DFT results

Task: estimate the CCSD(T)//ωB97X-D3(BJ) result for dissociative electron attachment to gas-phase InHBr2 yielding H⁻ and InBr2 (remark: not checked against measurements).
Answer: 0 K thermochemical limit for the reaction 2.08 eV

Q: What does r2SCAN-D4//ωB97X-D3(BJ) give for the gas-phase dissociative ionization e⁻ + AlMe(NMe3) → Al(NMe3)⁺ + CH3 + 2 e⁻ (remark: not checked against measurements)?
A: The 0 K thermochemical limit for the reaction is 7.51 eV.

Q: What does CCSD(T)//ωB97X-D3(BJ) give for the gas-phase dissociative ionization e⁻ + GeH2(SMe2) → GeH2 + Me2S⁺ + 2 e⁻ (remark: not checked against measurements)?
A: The 0 K thermochemical limit for the reaction is 9.60 eV.

Q: What does ωB97M-V//ωB97X-D3(BJ) give for the gas-phase dissociative ionization e⁻ + Ir(allyl) → Ir⁺ + allyl + 2 e⁻ (remark: not checked against measurements; includes a large, rough spin-orbit shift; a ground state's spin is unsure)?
A: The 0 K thermochemical limit for the reaction is 11.77 eV.